NiRhZnGa in F$\bar{4}$3m by r²SCAN → nearest neighbours (Ni–Ga) 2.54 Å, nearest neighbours (Ni–Zn) 2.54 Å, nearest neighbours (Rh–Zn) 2.54 Å
Y3Ni2Ir7 in R-3m by r²SCAN → nearest neighbours (Ni–Ir) 2.51 Å, nearest neighbours (Ir–Ir) 2.61 Å, nearest neighbours (Y–Ni) 3.03 Å, nearest neighbours (Y–Ir) 3.04 Å
Na$_{3}$MnRh$_{3}$S$_{8}$ in R$\bar{3}$m by r²SCAN → nearest neighbours (Mn–S) 2.38 Å, nearest neighbours (Rh–S) 2.38 Å, nearest neighbours (Na–S) 2.85 Å
MnInTiSe3 in P21/m by r²SCAN → nearest neighbours (Mn–Se) 2.46 Å, nearest neighbours (Ti–Se) 2.61 Å, nearest neighbours (In–Se) 3.13 Å
ScRuPtIn in F$\bar{4}$3m by r²SCAN → nearest neighbours (Ru–In) 2.79 Å, nearest neighbours (Sc–Pt) 2.79 Å, nearest neighbours (Sc–Ru) 2.79 Å
KAuSe$_{3}$ in C2/c by r2SCAN+rVV10 → nearest neighbours (Au–Se) 2.42 Å, nearest neighbours (Se–Se) 2.42 Å, nearest neighbours (K–Au) 3.23 Å
NbW$_{3}$Mo$_{8}$ in Cmmm by r²SCAN → nearest neighbours (Mo–Mo) 2.72 Å, nearest neighbours (W–Mo) 2.72 Å, nearest neighbours (Nb–Mo) 2.75 Å
K$_{2}$PbCrCl$_{6}$ in P$\bar{1}$ by r2SCAN+U+rVV10 → nearest neighbours (Cr–Cl) 2.39 Å, nearest neighbours (Pb–Cl) 2.83 Å, nearest neighbours (K–Cl) 3.14 Å
Ca$_{2}$YTaO$_{6}$ in Pc by r²SCAN → nearest neighbours (Ta–O) 1.97 Å, nearest neighbours (Y–O) 2.21 Å, nearest neighbours (Ca–O) 2.24 Å
RbLiBe$_{2}$Br$_{6}$ in R$\bar{3}$ by r2SCAN+rVV10 → nearest neighbours (Be–Br) 2.08 Å, nearest neighbours (Li–Br) 2.74 Å, nearest neighbours (Rb–Br) 3.38 Å
NiIr2 in I4/mmm by r²SCAN → nearest neighbours (Ni–Ir) 2.59 Å
Pd$_{8}$Te in I4/mmm by r²SCAN → nearest neighbours (Pd–Pd) 2.76 Å, nearest neighbours (Pd–Te) 2.78 Å
Cs$_{4}$UNp$_{3}$Se$_{8}$ in R$\bar{3}$m by r2SCAN+rVV10 → nearest neighbours (U–Se) 2.96 Å, nearest neighbours (Np–Se) 2.97 Å, nearest neighbours (Cs–Se) 3.59 Å
URh6Pb in P4/mmm by r²SCAN → nearest neighbours (Rh–Rh) 2.76 Å, nearest neighbours (U–Rh) 2.76 Å, nearest neighbours (Rh–Pb) 2.83 Å
Zr2Cu5Zn12 in R-3m by r²SCAN → nearest neighbours (Cu–Zn) 2.47 Å, nearest neighbours (Cu–Cu) 2.57 Å, nearest neighbours (Zr–Cu) 2.91 Å
Zn4Ga5Al in P-1 by r²SCAN → nearest neighbours (Ga–Ga) 2.48 Å, nearest neighbours (Zn–Ga) 2.53 Å, nearest neighbours (Zn–Al) 2.54 Å
Sm$_{2}$Fe$_{12}$P$_{7}$ in P$\bar{6}$ by r²SCAN → nearest neighbours (Fe–P) 2.19 Å, nearest neighbours (Sm–P) 2.89 Å
ZnAl$_{2}$ in Pnma by r²SCAN → nearest neighbours (Zn–Al) 2.78 Å
SrIrPdSn2 in P4/nmm by r²SCAN → nearest neighbours (Ir–Sn) 2.59 Å, nearest neighbours (Pd–Sn) 2.67 Å, nearest neighbours (Sr–Pd) 3.46 Å
HfIrPtCu in Pmmm by r²SCAN → nearest neighbours (Hf–Ir) 2.72 Å, nearest neighbours (Pt–Cu) 2.72 Å
Ir$_{2}$TiSn in I4/mmm by r²SCAN → nearest neighbours (Ir–Sn) 2.77 Å, nearest neighbours (Ir–Ti) 2.77 Å
C13H15N3O2 in P21/m by r2SCAN+rVV10 → nearest neighbours (C–H) 1.08 Å, nearest neighbours (C–O) 1.21 Å, nearest neighbours (C–C) 1.38 Å, nearest neighbours (N–N) 1.39 Å, nearest neighbours (C–N) 1.41 Å
YMgGa$_{6}$ in P4/mmm by r²SCAN → nearest neighbours (Ga–Ga) 2.89 Å, nearest neighbours (Mg–Ga) 2.89 Å, nearest neighbours (Y–Ga) 2.97 Å
Rb2KWS4 in I-4 by r2SCAN+rVV10 → nearest neighbours (W–S) 2.24 Å, nearest neighbours (K–S) 3.02 Å, nearest neighbours (Rb–S) 3.18 Å